{"formula": "polar orthorhombic (Pca21) HfO2 with Y on 12.5% of the cation sites and Nb on 12.5% of the cation sites", "case": "stress-free, one quasi-random Hf24Y4Nb4O64 cell, uniform polarization reversal through the tetragonal structure", "xc": "DFT (PBEsol)", "remark": "not checked against measurements", "energy barrier for polarization reversal [meV per formula unit]": 48.4, "energy of the switched state relative to the initial state, with the dopant sites unchanged [meV per formula unit]": -2.7, "spontaneous polarisation along c, taken as half the switched charge [μC cm⁻²]": 53.9}
{"formula": "aqueous oxidation of the Si-C bond of Si(OH)3-CH2SiH3 (a cluster model of SiC or SiCO) by H2O2 with F⁻", "case": "3 further explicit waters, etchant at 1 mol/L, its parts already together, multistep oxidation", "xc": "ωB97M-V/SMD//B3LYP-D4", "remark": "this method missed its lab check", "electronic energy of the reactant complex relative to the isolated reactants [kJ/mol]": -55.7, "E_el(TS1) − E_el(separated reactants) for Si–O bond formation with H transfer [kJ/mol]": 14.3, "ΔE_elec of the intermediate (adduct) vs. separated reactants [kJ/mol]": 9.1, "electronic energy of the second transition state relative to the separated reactants (C-O forms, Si-C breaks, O-O breaks and H transfer) [kJ/mol]": 95.0, "product complex (PC) electronic energy relative to infinitely separated reactants [kJ/mol]": -370.2}
{"formula": "Ga-Zn-O in the amorphous phase (Ga:Zn at. ratio 2:1)", "case": "O atom (bonded to 3 Zn; to 1 Ga and 3 Zn without the defect; 2.40 Å from the defect) at an O vacancy (charge +2; the missing O was bonded to 2 Ga and 2 Zn; nearest metals Ga at 1.8 Å, Zn at 2.3 Å, Zn at 2.6 Å, Ga at 2.6 Å and Zn at 3.0 Å)", "xc": "LAK on r2SCAN geometries", "remark": "such values missed their lab check; a learned potential made the glass; includes a lasting rearrangement of the glass", "¹⁷O C_Q [MHz]": 4.80}
{"formula": "OH-terminated amorphous SiO2 (4.1 OH nm⁻²)", "case": "O atom (in C8H11O2Si; bonded to C and Si) of the adsorbed product of the step O-H* + SiPh(OMe)3 → O-SiPh(OMe)2* + MeOH, coverage 0.69 per nm²", "xc": "HSE06 ΔSCF on r2SCAN+rVV10 geometries", "remark": "not checked against measurements; one small patch, and a learned potential made the glass; the surface is metastable, as it has a lower form; the product may have lower forms", "core-level O 1s binding-energy shift (relative to O bonded to C and Si in gaseous SiPh(OMe)3) [eV]": 0.34}
{"formula": "dissociation of adsorbed SiHF3 into adsorbed SiF3 and H on Mo/Si-terminated tetragonal MoSi2(110)", "xc": "harmonic transition-state theory on RPBE//rev-vdW-DF2", "remark": "it probably has a faster way to split; DFT didn't follow the whole path; an earlier saddle may be higher", "base-10 logarithm of the forward reaction rate constant in s⁻¹ at 200 °C": 1.8, "base-10 logarithm of the forward reaction rate constant in s⁻¹ at 300 °C": 3.8, "base-10 logarithm of the forward reaction rate constant in s⁻¹ at 400 °C": 5.1, "log₁₀(k_−1/s⁻¹), reverse step, per site with θ = 1 for each reacting adsorbate, T = 300 °C": 1.9, "log₁₀ of the surface reaction probability per collision from the gas phase at 300 °C": -8.0}
{"formula": "Si–Ge bond oxidation in SiH2F-GeH3 (SiGe cluster model) by aqueous H2O2", "case": "3 further explicit waters, etchant at 1 mol/L, multistep oxidation", "xc": "ωB97M-V/SMD//B3LYP-D4", "remark": "this method missed its lab check", "electronic energy of the reactant complex relative to the isolated reactants [kJ/mol]": -30.2, "electronic energy of TS1 (Si–O bond formation and 2 H transfers) relative to the separated reactants [kJ/mol]": -1.2, "ΔE_elec of the intermediate (adduct) vs. separated reactants [kJ/mol]": -6.6, "electronic energy of the second transition state relative to the separated reactants (Ge-O forms, Si-Ge breaks, O-O breaks and 2 H transfers) [kJ/mol]": 34.5, "product complex (PC) electronic energy relative to infinitely separated reactants [kJ/mol]": -496.1}
{"formula": "a-Si3N4 surface bearing 4.3 NH2 groups and 4.3 NH groups per nm²", "case": "reaction RuO4 → RuO4* (in which the surface's Si-N bond parts) at a full inhibitor layer of butyltrihydroxysilane (bound by Si(nBu)(OH)3 + NH2* → SiC4H11O3* + NH3; 3.4 per nm²), 1.16 nm² cell", "xc": "r2SCAN+rVV10", "remark": "not checked against measurements; a structure isn't fully relaxed; from a constrained structure, not a true saddle; its edge-sharing tetrahedra may be unusually reactive; its electronic state is in doubt; one patch of a glass that a learned potential made; the slab has a lower form", "apparent barrier (transition state vs. separated reactants) [eV]": 2.49, "activation barrier relative to the adsorbed state [eV]": 2.93, "transition-state energy difference between the inhibited and uninhibited surfaces (inhibited − uninhibited, each at its best site) [eV]": 2.09}
{"formula": "gas-phase ion-pair formation e⁻ + ZnEt(NEt2) → ZnEt⁻ + NEt2⁺ (rearranged) + e⁻", "xc": "PBE0-D3(BJ)//ωB97X-D3(BJ)", "remark": "not checked against measurements", "thermochemical threshold at 0 K [eV]": 7.32}
{"formula": "α-AlF3(01-12) with one added AlF3 unit", "case": "ligand transfer F* + BCl3 → Cl* + BFCl2, which hands Cl to the added Al atom (originally bonded to 5 F; already with 2 Cl in place of as many F), 1.92 nm² cell", "xc": "HSE06-D3(BJ)//r2SCAN+rVV10", "remark": "not checked against measurements; a state may be metastable", "reaction energy from the separated reactants to the separated products, in the surface's lowest form found [eV]": -0.22}
{"formula": "Pbcn ZrO2 (111) slab in vacuum (4 cation layers)", "case": "indexed on a 5.0 × 5.6 × 5.2 Å cell, bare", "xc": "r2SCAN+rVV10", "remark": "this method missed its lab check; the Pbcn crystal isn't quite a minimum; it may have no barrier to the lower form; only metastable", "expansion (+) or contraction (−) of the 1–2 cation layer spacing relative to bulk (numbering starts at the outermost layer, both faces averaged) [%]": 0.4, "expansion (+) or contraction (−) of the 2–3 cation layer spacing relative to bulk (numbering starts at the outermost layer, both faces averaged) [%]": 0.8}
{"formula": "low-k organosilicate glass (SiCOH) with a 2:3 CH3:Si ratio (Si27C18O45H54 supercell)", "case": "reaction Si-O + H2O → Si-OH + H-O of one molecule with one Si-O bond, at one 1.62 Å bond picked as typical, with the attacked Si bonded to 3 O and 1 C, and the leaving O to 2 Si at an angle of 150° to the bond", "xc": "r2SCAN on r2SCAN+rVV10 geometries", "remark": "the same calculation in r2SCAN+rVV10 missed its lab check on reaction energies; the glass is a bond-switching model", "reaction energy ΔE referenced to the isolated molecule and the bare glass, negative if favorable [eV]": 0.23}
{"formula": "clean (110) surface of rutile-phase TiO2 following HF adsorption to a coverage of 2.6 molecules/nm²", "case": "removal of one surface atom as H2O(g), 1.15 nm² cell", "xc": "RPBE//r2SCAN+rVV10", "remark": "not checked against measurements; a rebuilt layer, which a real surface needn't reach; an upper bound; sensitive to the slab's thickness", "lowest removal energy found among the sites, with any ligands supplied by the surface [eV]": 0.42}
{"formula": "bare Ru(0001) surface", "case": "reaction Ru(C6H6)(chd) → C12H13Ru* + H* (by C-H scission; Ru(C6H6)(chd) = (benzene)(1,3-cyclohexadiene)ruthenium) at a full inhibitor layer of aniline (bound by aniline → C6H6N* + ½ H2; 1.9 per nm²), less one molecule per cell,, 1.57 nm² cell, gas at 10 Pa", "xc": "transition-state theory on r2SCAN+rVV10", "remark": "not checked against measurements; an unconfirmed saddle; assumes that the H is carried off; with estimated vibrations", "log10 of net reaction events per site per second at 150 °C, disregarding competing reactions": 4.2, "log10 of net reaction events per site per second at 250 °C, disregarding competing reactions": 4.2, "log10 of net reaction events per site per second at 350 °C, disregarding competing reactions": 4.1}
{"formula": "an isolated pair of neutral K and Sb atoms", "case": "lowest electronic state found, head-on collision, by centre-of-mass energy", "xc": "scalar-relativistic CCSD(T)", "remark": "not checked against measurements", "distance of closest approach at 1 eV [Å]": 2.408, "distance of closest approach at 3 eV [Å]": 2.150, "distance of closest approach at 10 eV [Å]": 1.775, "distance of closest approach at 30 eV [Å]": 1.466, "distance of closest approach at 100 eV [Å]": 1.142, "distance of closest approach at 300 eV [Å]": 0.853}
{"formula": "clean TiN(100)", "case": "C atom (bonded to 3 F and C) of intact adsorbed CF3COOH, coverage 0.86 per nm²", "xc": "RPBE ΔSCF on r2SCAN+rVV10 geometries", "remark": "not checked against measurements; at best metastable, as a reacted form is lower", "E_B(C 1s) + Φ(adsorbate-free surface) − E_B(C 1s, C bonded to 3 F and C in CF3COOH gas) [eV]": -3.75}
{"formula": "O_i defect in amorphous In-Ga-Zn oxide, cation ratio In:Ga:Zn = 1:4:1", "case": "at a site where it rests at charge 0 as a peroxide ion, with O bonded to Zn at 1.96 Å, Ga at 2.08 Å, and O bonded to Ga at 1.88 Å, Zn at 2.08 Å", "xc": "r2SCAN meta-GGA", "remark": "a learned potential made the glass; not checked against measurements, and a related check on crystals missed; the RPA puts such levels lower in energy; one site in one model", "trap depth E_c − E_t (0/2-) [eV]": 0.64}
{"formula": "the gas-phase dissociative ionization e⁻ + BMe3 → BMe2 + CH3⁺ + 2 e⁻", "xc": "ωB97M-V//ωB97X-D3(BJ)", "remark": "not checked against measurements", "thermochemical threshold at 0 K [eV]": 14.22}
{"formula": "amorphous MoO3 with 4.1 × 10¹⁴ OH/cm² (model of Mo native oxide)", "case": "reaction O-H* + Ru(chd)(CO)3 → O-Ru(CO)3(chd·H)* (Ru(chd)(CO)3 = tricarbonyl(1,3-cyclohexadiene)ruthenium), 1.46 nm² cell, gas at 10 Pa", "xc": "transition-state theory on rev-vdW-DF2//r2SCAN+rVV10", "remark": "this method missed its lab check on sticking probabilities; an electron probably moves on adsorption; one patch of a glass that a learned potential made; the product can fall back, so it assumes a further step that takes 1 s; with estimated vibrations", "log10 of net reaction events per site per second at 150 °C, disregarding competing reactions": -4.4, "log10 of net reaction events per site per second at 250 °C, disregarding competing reactions": -6.4, "log10 of net reaction events per site per second at 350 °C, disregarding competing reactions": -7.7, "log10 of net reaction events per site per second at 450 °C, disregarding competing reactions": -8.7}
{"formula": "cubic nickel monoaluminide", "sg": "Pm-3m", "case": "freestanding 3.04-nm-thick (110)-oriented thin film, 15 atomic layers, with 8.6 H atoms/nm² adsorbed in an ordered layer on the top face", "xc": "r2SCAN meta-GGA", "DOS(E_F) normalised by the number of atoms in the conductor [states/(eV atom)]": 0.385}
{"formula": "Si2Cl6 adsorbed on the clean Co(0001) surface", "case": "coverage 1.19 per nm², intact", "xc": "r2SCAN+rVV10", "remark": "at best metastable, as a reacted form is lower in r2SCAN+rVV10", "adsorbate net charge from Bader analysis [e]": -0.08, "adsorption-induced work function change [eV]": -0.66, "adsorbate magnetic moment, Hirshfeld spin analysis, magnitude [Bohr magnetons]": 0.06}
{"formula": "wurtzite gallium(III) nitride", "case": "ruthenium at an interstitial site (Ru_i), net spin 0 μB at charge +2 and 1 μB at charge +1", "xc": "HISS", "remark": "one charge is never the lowest (negative U); such barriers missed their lab check, and real ones can be far lower", "Marcus barrier height for electron trapping at the defect with charge +2 [eV]": 0.00, "classical barrier to hole trapping by the defect in charge state +1, from configuration-coordinate curves [eV]": 1.12, "E_b (Marcus), hole capture, q = +1 [eV]": 1.02}
{"formula": "isolated neutral O–Zn atom pair", "case": "lowest electronic state found, relative to the separate atoms", "xc": "scalar-relativistic r2SCAN", "remark": "not checked against measurements", "interaction energy ΔE_int at 0.4 Å [eV]": 925.9, "interaction energy ΔE_int at 0.45 Å [eV]": 645.5, "interaction energy ΔE_int at 0.5 Å [eV]": 459.7, "interaction energy ΔE_int at 0.6 Å [eV]": 247.9, "interaction energy ΔE_int at 0.7 Å [eV]": 142.6, "interaction energy ΔE_int at 0.8 Å [eV]": 84.71}
{"formula": "diamond (carbon)", "case": "substitutional boron dopant neighboring a substitutional germanium dopant (B_C–Ge_C), charge +1, C3v symmetry, atom: the defect's B, with 3 C and 1 Ge as neighbours", "xc": "PBEsol at r2SCAN's lattice", "Einstein frequency along the stiffest axis (all other atoms fixed) [cm⁻¹]": 1021}
{"formula": "zinc-blende Ge0.5Si0.5", "sg": "F-43m", "case": "calcium dopant on a silicon site (Ca_Si)", "xc": "HSE06 hybrid DFT", "nearest-neighbor Ca-Ge distance (charge state +1) [Å]": 2.73, "off-center displacement of Ca (charge state +1) [Å]": 1.18, "nearest-neighbor Ca-Ge distance (charge state 0) [Å]": 2.70, "off-center displacement of Ca (charge state 0) [Å]": 1.14, "nearest-neighbor Ca-Ge distance (charge state -1) [Å]": 2.72, "off-center displacement of Ca (charge state -1) [Å]": 1.12}
{"formula": "gas-phase reaction WO(NMe2)4 → WO(NMe2)3 + NMe2", "xc": "a collision-limit estimate on r2SCAN-D4//PBE0-D3(BJ)", "remark": "not checked against measurements", "log10 k_∞ (s⁻¹), upper bound, 200 °C": -3.1, "log10 k_∞ (s⁻¹), upper bound, 300 °C": 0.9, "log10 k_∞ (s⁻¹), upper bound, 400 °C": 3.8}
{"formula": "bare Cu(111) surface", "case": "reaction [C2H3O2]* + HfCp2Cl2 → Cl* + [C2H3O2]Hf(C5H5)2Cl* (HfCp2Cl2 = dichlorobis(cyclopentadienyl)hafnium) at a full inhibitor layer of acetic acid (bound by AcOH → C2H3O2* + ½ H2; 6.7 per nm²), 1.48 nm² cell", "xc": "optB88-vdW//r2SCAN+rVV10", "remark": "not checked against measurements; a higher saddle may lie on the way; a surface atom is drawn up, over an unknown barrier; an unconfirmed saddle", "apparent barrier (transition state vs. separated reactants) [eV]": 0.43, "activation barrier relative to the adsorbed state [eV]": 0.99}
{"formula": "w-aluminum nitride", "case": "mercury dopant on an aluminum site (Hg_Al), in its lowest form at each charge", "xc": "HSE06 hybrid DFT", "remark": "not checked against measurements", "relaxation volume at charge -1, Fermi level at the top of the valence band [Å³]": 11.6, "trace of the relaxation volume tensor for q = -1, E_F at the CBM [Å³]": 4.6, "gradient of formation energy against tensile biaxial strain, (001) plane, charge -1, p-type limit (E_F at VBM) [meV/%]": -305, "first derivative of the defect formation energy with respect to tensile strain, [100] uniaxial stress, q = -1, Fermi level pinned at the top of the valence band [meV/%]": -108}
{"formula": "antipolar Pbca HfO2 co-doped with 12.5% Al and 6.25% Ge on the cation sublattice and charge-compensated by 3.12% vacancies on the O sublattice", "case": "stress-free, one quasi-random Hf26Al4Ge2O62 cell", "xc": "HSE06 on r2SCAN+rVV10 geometries", "remark": "not checked against measurements; the polar phase is strongly distorted", "relative energy with respect to the ferroelectric Pca2_1 phase [meV per formula unit]": 7.3}
{"formula": "amorphous 10:1:1 indium-gallium-zinc oxide", "case": "Zn atom (bonded to 4 O at 1.92 to 2.06 Å), defect-free, quenched sample 4", "xc": "HSE06 on r2SCAN geometries", "remark": "such values missed their lab check; a learned potential made the glass", "C_Q(⁶⁷Zn) [MHz]": 17.7}
{"formula": "Si on Ga's site with added H near the interface of amorphous SiO2 on amorphous InGaZnO4 (model 2)", "case": "4.2 Å into the amorphous InGaZnO4 from interface 1", "xc": "r2SCAN meta-GGA", "remark": "one site in one model; shallow levels aren't counted", "most stable charge state over the full E_F range of the a-InGaZnO4 bandgap [e]": 2}
{"formula": "pristine Ir(111)", "case": "surface Ir atom (bonded to 9 Ir, and to Hf of the adsorbate; level with the adsorbate-free surface's top heavy atom; one of 3 alike) beside reacted HfI4 (split into HfI3 (on Ir) and I (on Ir)), coverage 0.98 per nm²", "xc": "r2SCAN ΔSCF on r2SCAN+rVV10 geometries", "remark": "its lab check passed, but had no case like this; other products may be lower", "Ir 4f7/2 core-electron binding energy (CEBE) from E_F on a scale anchored to one measured line [eV]": 60.33, "Ir 4f7/2 chemical shift referenced to the substrate's own Ir 4f7/2 line [eV]": -0.48, "Ir 4f7/2 initial-state shift vs. the substrate line [eV]": -0.60, "Ir 4f7/2 final-state shift vs. the substrate line [eV]": 0.12}
{"formula": "otherwise H-saturated 4H-SiC(11-20)", "case": "reaction C2H2(g) → C2H2* (addition to dangling bonds; one C atom bonds to the bare site) at a bare Si atom, a neighbouring C bears H, 1.07 nm² cell", "xc": "r2SCAN+rVV10", "remark": "the saddle covers only part of the step; the saddle may be that of another motion", "transition-state interatomic distance of the C–Si bond made in the reaction [Å]": 3.29, "lower bound on ν‡ (imaginary mode, absolute value) [cm⁻¹]": 144}